First-principles data

Q: What does PBEsol give for ZnPt3CaSr (#160) (uniaxial strain ε = -1.5% along [1-100])?
A: The softest optical mode frequency at q = 0 (negative if unstable) is 75.35 1/cm.

Task: estimate the PBEsol result for FeV2NbTi2 (#12) (-4.5% equibiaxial strain in (100), other strain components zero).
Answer: softest optical mode frequency at q = 0 (negative if unstable) 134.7 1/cm

Task: estimate the vdW-DF2 result for copper(III) fluoride (#167).
Answer: mean atomic volume 12.4 Å³/atom

Task: estimate the r2SCAN result for AlIn4Sb5 (#82).
Answer: ρ_calc 5.360 g cm⁻³, average nearest-neighbor distance ⟨dNN⟩ 2.756 Å, a-axis lattice constant 10.23 Å, lattice parameter c 6.477 Å and mean bond length between the Sb site and its 4 nearest neighbours 2.805 Å

Task: estimate the optB88-vdW result for wurtzite indium antimonide (biaxial ε∥ = -3%, (0001) plane).
Answer: calculated energy band gap 0.00 eV
Experimentally, unstrained InSb (zincblende, F-43m) has a band gap of 0.17 eV (300 K).

Task: estimate the HSE06+BSE result for SrS2 (I4/mcm) (at 1.5 GPa).
Answer: binding energy of the first direct exciton 0.387 eV and BSE refractive index at 589 nm 2.473

Task: estimate the PET-OMAD-S (machine-learned potential) result for Mg2RbCsAs2 (#99).
Answer: softest optical mode frequency at q = 0 (negative if unstable) 62.09 1/cm

Task: estimate the r²SCAN+D3(BJ) result for nitrogen (#2) (under 2 GPa) (remark: doubtful).
Answer: longest N bond length in the first coordination shell 1.093 Å and volume strain εV -24.47 %